Computed values

Br₆K₂Se (Fm-3m, No. 225), +1% uniaxial strain along [110]
functional: LDA
remark: doubtful
CBM effective mass: 0.26 m₀